Calculated properties

RPBE run on a regular C-C bond near the interface of SiO2 on the polar faces of 4H-SiC (model 4), 1.1 Å into the 4H-SiC from interface 1, the Si face, (0001), of 4H-SiC against SiO2, total charge 0, reaction: C-C + H2O → C-OH + H-C (remark: one path at one site in one model; not checked against measurements) finished: forward barrier = 3.46 eV, reverse barrier = 1.63 eV, reaction energy (final less initial state) = 1.83 eV